First-principles data

[harmonic transition-state theory on r2SCAN+rVV10//rev-vdW-DF2] surface reaction C5H5* → cyclo[CCHCHCHCH]* + H* over Ru(10-15) (remark: the same calculation in rev-vdW-DF2 missed its lab check on barriers): log10(k_f/s⁻¹) at 200 °C = 11.5, log10(k_f/s⁻¹) at 300 °C = 11.8, log10(k_f/s⁻¹) at 400 °C = 12.0, log10 of the reverse rate constant in s⁻¹ at 300 °C, per site at unit coverages = 6.3
[rev-vdW-DF2//r2SCAN+rVV10] SiOCH model surface of methylated a-SiO2 (2.8 Si-CH3/nm², 1.4 OH/nm²), reaction O-H* + SiHCl3 → O-SiHCl2* + HCl, simulation cell cross-section 1.45 nm² (remark: r2SCAN+rVV10 missed its lab check on barriers; a higher saddle may lie on the way; one patch of a glass that a learned potential made; the slab may have a lower form): transition-state energy relative to the adsorbed state = 0.91 eV, E_TS − E(separated reactants) = 0.45 eV
[r2SCAN + Landauer transport] fcc Rh(111) leads across roughly 5 Å of liquid-quenched TiN, selected as lowest-energy of 3 small samples, stacking from the bottom, close-packed rows parallel, aligned leads (remark: this method missed its lab check on sharp joins of pure metals; a learned potential made the glass; the film has reacted with the leads): area-specific resistance = 3.27 fΩ m², average electron reflection coefficient = 87.9 %, area-normalized Landauer conductance = 0.2687 ×10¹⁵ S/m²
[optB88-vdW//r2SCAN+rVV10] amorphous Al2O3 surface with an OH density of 7.2 nm⁻², FC6H4NH2 adsorbed, simulation cell cross-section 1.11 nm² (remark: not checked against measurements; one patch of a glass that a learned potential made; the slab has a lower form): molecular ΔE_ads (negative for binding) = -1.52 eV
[harmonic transition-state theory on optB88-vdW//rev-vdW-DF2] elementary step BCl3* + * → BCl2* + Cl* on Ni(111) (remark: the same calculation in rev-vdW-DF2 missed its lab check on barriers): log10(k_f/s⁻¹) at 200 °C = 12.0, log10(k_f/s⁻¹) at 300 °C = 12.1, log10(k_f/s⁻¹) at 400 °C = 12.2, log10 of the reverse rate constant in s⁻¹ at 300 °C, per site at unit coverages = 5.2, log10 of the reaction probability per incident gas molecule at 300 °C = 0.0
[rev-vdW-DF2] SiCl3CH3* → CH3* + SiCl3* on Si-terminated CoSi2(111) (remark: not checked against measurements): reaction energy with each species adsorbed separately = -0.58 eV
[optB88-vdW//rev-vdW-DF2] CdCl2-type CoCl2 (remark: open d shells are described poorly without a U; only collinear orders in a small cell were searched): net moment m per formula unit = 0.00 μ_B, largest atomic magnetic moment = 2.51 μ_B; vs experimental value: ordered moment = 3.1 μB (rhombohedral, for Co, neutron diffraction)
[HSE06 ΔSCF on r2SCAN geometries] non-crystalline Ga2O3, O atom (neighbours Ga at 1.89 Å (which has 5 O), Ga at 1.89 Å (3 O), Ga at 1.92 Å (6 O); 2.79 Å from the defect) at interstitial H (charge -1; as H on metal; nearest metals Ga at 1.6 Å, Ga at 2.4 Å, Ga at 2.6 Å, Ga at 2.9 Å and Ga at 2.9 Å) (remark: not checked against measurements; a learned potential made the glass; the structure isn't a minimum in HSE06; usually not the lowest form at this charge; without the cell's charged background, about 0.2 eV higher per unit of positive charge): ΔBE(O 1s) relative to the O mean in the defect-free film = -0.47 eV
[RPBE at r2SCAN's lattice] β-Si3N4 [P63/m], C on Si's site next to a vacancy of N, charge 0, Cs symmetry, atom: the defect's C, with 3 N as neighbours: Einstein wavenumber ν̃_E in the stiffest direction with the remaining atoms held fixed = 918 cm⁻¹
[r²SCAN] peroxide defect formed by hole self-trapping (charge state +2) in amorphous In-Ga-Zn-O (In:Ga:Zn = 10:1:1), localized within a few Å of an O site at the valence band maximum, originally coordinated by one Zn (1.99 Å) and two In (2.00, 2.05 Å), Fermi level at the CBM, referenced to the defect-free film (remark: a learned potential made the glass; not checked against measurements, and a related check on crystals missed; one site in one model; includes a lasting rearrangement of the glass; the holes would rather be in the valence band): E_f (q = +2) = 2.40 eV
[harmonic transition-state theory on rev-vdW-DF2] the reaction Ir(cyclo[CH2CHCHCHCHCH])(EtCp)* → Ir(EtCp)* + cyclo[CH2CHCHCHCHCH]* on Ir(211) (remark: this method missed its lab check on barriers; close to its periodic image, so may depend on the cell's size; an earlier saddle may be higher): log10(k_f/s⁻¹) at 200 °C = 11.7, log10(k_f/s⁻¹) at 300 °C = 11.9, log10(k_f/s⁻¹) at 400 °C = 12.0, log10 of the reverse rate constant in s⁻¹ at 300 °C, per site at unit coverages = 5.5
[collision-limit rate theory on CCSD(T)//ωB97X-D3(BJ)] the gas-phase ligand exchange NbCl5 + BH3 → NbHCl4 + BH2Cl (remark: not checked against measurements; no saddle was found, and the real rate may be far lower): log10 rate constant (upper bound, cm3 molecule-1 s-1, 100 °C, high-P limit) = -9.3, log10 rate constant (upper bound, cm3 molecule-1 s-1, 200 °C, high-P limit) = -9.2, log10 rate constant (upper bound, cm3 molecule-1 s-1, 300 °C, high-P limit) = -9.2, log10 rate constant (upper bound, cm3 molecule-1 s-1, 400 °C, high-P limit) = -9.1